HSE06 hybrid DFT predicts that a Ge atom (bonded to 3 Ge at 2.42 to 2.44 Å; 0.0 Å from the defect's centre; 1.5 Å into the Ge from the interface) at a Ge dangling bond (backed by three Ge) (charge 0; spin moment 1 μB; 1.5 Å into the Ge from the interface) in a stack of GeO2 on Ge(001) (remark: one small model of the interface) has a ground-state Ge partial charge from intrinsic atomic orbitals of -0.05 e.
HSE06 hybrid DFT predicts that a Ge atom (bonded to 1 Si at 2.47 Å and 2 Ge at 2.47 to 2.48 Å; 0.0 Å from the defect's centre; 0.5 Å into the Si0.25Ge0.75 from the interface) at a Ge dangling bond (backed by two Ge and one Si) (charge 0; spin moment 1 μB; 0.5 Å into the Si0.25Ge0.75 from the interface) in a stack of SiO2 on unstrained Si0.25Ge0.75(001) (remark: one small model of the interface; the alloy is an ordered stand-in) has a ground-state Ge partial charge from intrinsic atomic orbitals of -0.07 e.